Computed values

Calculations on RbAuTe (space group No. 51) with r2SCAN and r2SCAN+rVV10 yield an optical dielectric constant of 6.19, an ionic dielectric constant of 2.77, an index of refraction of 2.49, a birefringence δ of 1.075, a reflectance in the transparent region below the gap of 0.182 and an electronic contribution to the polarizability of 16.1 Å³ per formula unit.
Calculations on hexagonal GdCl<sub>3</sub> with r2SCAN and HSE06 yield an optical dielectric constant of 3.54, an ionic dielectric constant of 5.65, an index of refraction of 1.88, a birefringence δ of 0.083, a reflectance in the transparent region below the gap of 0.094 and an electronic contribution to the polarizability of 10.8 Å³ per formula unit.
Calculations on SrAg2SnSe3S (space group P1) with r2SCAN and r2SCAN+rVV10 yield an optical dielectric constant of 7.30, an ionic dielectric constant of 7.44, an index of refraction of 2.70, a birefringence δ of 0.368, a reflectance in the transparent region below the gap of 0.211 and an electronic contribution to the polarizability of 33.3 Å³ per formula unit.
Calculations on CaAgPO<sub>4</sub> (space group No. 63) with DFT (r2SCAN) yield an optical dielectric constant of 3.23, an ionic dielectric constant of 6.21, an index of refraction of 1.80, a birefringence δ of 0.044, a reflectance in the transparent region below the gap of 0.081 and an electronic contribution to the polarizability of 9.16 Å³ per formula unit.